compound, system, functional, thermopower S with 1e+18 carriers/cm³ at 900 K [μV K⁻¹], thermopower S with 1e+19 carriers/cm³ at 900 K [μV K⁻¹], thermopower S with 1e+20 carriers/cm³ at 900 K [μV K⁻¹], thermopower S with 1e+21 carriers/cm³ at 900 K [μV K⁻¹]
rock-salt scandium arsenide, electron transport, HSE06 + spin-orbit coupling, -15, -15, -16, -24